MgCd4Se5 (R3m), +1.2% biaxial strain in the (0001) plane
functional: DFT (r2SCAN)
lowest optical phonon frequency at Γ (imaginary shown as negative): 25.50 cm^-1

Pb4SnTe5 (lead tin telluride) (#166), -3% (0001) biaxial strain, out-of-plane dimension fixed
functional: GFN1-xTB (tight binding)
lowest optical phonon frequency at Γ (imaginary shown as negative): 52.84 cm^-1

Be4HgSSe4 (#160)
functional: DFT (r2SCAN)
lowest optical phonon frequency at Γ (imaginary shown as negative): 23.99 cm^-1

F4LuS4Sc3 (#107), +2.25% isotropic strain within the (110) plane
functional: DFT (r2SCAN)
lowest optical phonon frequency at Γ (imaginary shown as negative): 63.74 cm^-1

NiBi2 intermetallic (#12), under uniaxial strain of +0.8% in the [001] direction
functional: PET-OMat-S (machine-learned potential)
lowest optical phonon frequency at Γ (imaginary shown as negative): 57.04 cm^-1

PtPdAg4 intermetallic (#47)
functional: DFT (r2SCAN)
lowest optical phonon frequency at Γ (imaginary shown as negative): 47.90 cm^-1

C2LiLuO6 (#148), under uniaxial strain of +0.8% in the [0001] direction
functional: DFT (r2SCAN)
lowest optical phonon frequency at Γ (imaginary shown as negative): 98.60 cm^-1
mean high-frequency relative permittivity: 2.873
polarization-averaged long-wavelength refractive index: 1.695
birefringence (ne − no): -0.213

MoPt2 (Immm), +1.6% biaxial strain in the (100) plane
functional: DFT (PBEsol)
lowest optical phonon frequency at Γ (imaginary shown as negative): 104.1 cm^-1

BaPt3Ag2 intermetallic (#191)
functional: MACE-MPA-0 (machine-learned potential)
lowest optical phonon frequency at Γ (imaginary shown as negative): 55.50 cm^-1

TiHf2 intermetallic (#65)
functional: DFT (r2SCAN)
lowest optical phonon frequency at Γ (imaginary shown as negative): -72.36 cm^-1

Mg2Zn2S3Se (R3m)
functional: DFT (PBEsol)
lowest optical phonon frequency at Γ (imaginary shown as negative): 49.21 cm^-1
orientation-averaged phonon thermal conductivity at room temperature: 10.49 W m-1 K-1
κL (⊥ c, 300 K): 12.75 W m-1 K-1
mean phonon thermal conductivity κph at room temperature, excluding phonon-isotope scattering: 10.88 W m-1 K-1

Hf2MoPd intermetallic (#123)
functional: DFT (PBEsol)
lowest optical phonon frequency at Γ (imaginary shown as negative): 82.21 cm^-1
phonon resistivity ρph perpendicular to c at room temperature: 15.69 μΩ cm
e-ph resistivity at room temperature (I ∥ c): 20.32 μΩ cm
total EPC strength λ: 0.357
electron mean free path (EMFP) at room temperature: 8.147 nm

RbLiZnS2 (rubidium lithium zinc sulfide) (#119)
functional: DFT (PBEsol)
lowest optical phonon frequency at Γ (imaginary shown as negative): 68.89 cm^-1
orientation-averaged phonon thermal conductivity at room temperature: 2.655 W m-1 K-1
κL (⊥ c, 300 K): 3.242 W m-1 K-1
lattice thermal conductivity parallel to c (300 K): 1.482 W m-1 K-1
mean phonon thermal conductivity κph at room temperature, excluding phonon-isotope scattering: 2.703 W m-1 K-1

WMoSn intermetallic (#139), +0.5% isotropic strain within the (001) plane
functional: CHGNet 0.3.0 (machine-learned potential)
lowest optical phonon frequency at Γ (imaginary shown as negative): 35.91 cm^-1

PdAuZn intermetallic (#107), +2.25% isotropic strain within the (001) plane
functional: PET-OMAD-S (machine-learned potential)
lowest optical phonon frequency at Γ (imaginary shown as negative): 104.8 cm^-1

Ba2Sn3O8 (barium tin oxide) (#12), +1.5% isotropic strain within the (001) plane
functional: HISS
lowest optical phonon frequency at Γ (imaginary shown as negative): 101.0 cm^-1

RbKPdBr4 (rubidium potassium palladium bromide) (#47), pressure: 3 GPa
functional: DFT (r2SCAN)
lowest optical phonon frequency at Γ (imaginary shown as negative): 71.95 cm^-1

GeSiSn (#12)
functional: PET-OMAD-S (machine-learned potential)
lowest optical phonon frequency at Γ (imaginary shown as negative): 51.94 cm^-1

Nb6W (C2/m)
functional: MACE-MPA-0 (machine-learned potential)
lowest optical phonon frequency at Γ (imaginary shown as negative): 92.95 cm^-1

L12 TiPd3 (Pm-3m), +1.5% biaxial strain in the (111) plane
functional: SevenNet-l3i5 (machine-learned potential)
lowest optical phonon frequency at Γ (imaginary shown as negative): -34.83 cm^-1

purple gold (AuAl2), -1% isotropic strain within the (111) plane
functional: EAM (force field)
lowest optical phonon frequency at Γ (imaginary shown as negative): 156.0 cm^-1

ZnInAlSe3Te (P1)
functional: DFT (r2SCAN)
lowest optical phonon frequency at Γ (imaginary shown as negative): 68.42 cm^-1
mean high-frequency relative permittivity: 6.727
polarization-averaged long-wavelength refractive index: 2.594

SrAuP (P63/mmc)
functional: PET-OMat-S (machine-learned potential)
lowest optical phonon frequency at Γ (imaginary shown as negative): 53.47 cm^-1

RhAsSe (P213), at 5 GPa
functional: DFT (PBEsol)
lowest optical phonon frequency at Γ (imaginary shown as negative): 125.5 cm^-1
mean high-frequency relative permittivity: 20.38
polarization-averaged long-wavelength refractive index: 4.515
birefringence (ne − no): 0.000

Rh2Ga2Ge (rhodium gallium germanide) (#164), constrained to the Co2Ga2Ge lattice
functional: SevenNet-0 (machine-learned potential)
lowest optical phonon frequency at Γ (imaginary shown as negative): 131.6 cm^-1

CuZn2GaTe4 (I-42m), +0.8% biaxial strain in the (100) plane
functional: DFT (PBEsol)
lowest optical phonon frequency at Γ (imaginary shown as negative): 54.96 cm^-1

Ga5InN5Sb (#156)
functional: DFT (r2SCAN)
lowest optical phonon frequency at Γ (imaginary shown as negative): 27.64 cm^-1

Y2In intermetallic (#194), under uniaxial strain of +1.2% in the [1-100] direction
functional: PET-OMat-S (machine-learned potential)
lowest optical phonon frequency at Γ (imaginary shown as negative): 62.33 cm^-1

LiMgTlF4 (lithium magnesium thallium fluoride) (#107)
functional: DFT (r2SCAN)
lowest optical phonon frequency at Γ (imaginary shown as negative): 51.15 cm^-1
mean high-frequency relative permittivity: 2.474
polarization-averaged long-wavelength refractive index: 1.573
birefringence (ne − no): -0.058

KAlSi (potassium aluminum silicide) (#187)
functional: GAM
lowest optical phonon frequency at Γ (imaginary shown as negative): 102.1 cm^-1

Ca2NiAuIn4 intermetallic (#38)
functional: hybrid DFT (HSE06)
lowest optical phonon frequency at Γ (imaginary shown as negative): 69.21 cm^-1

SrCaAu2Al2 intermetallic (#164)
functional: DFT (PBEsol)
lowest optical phonon frequency at Γ (imaginary shown as negative): 60.65 cm^-1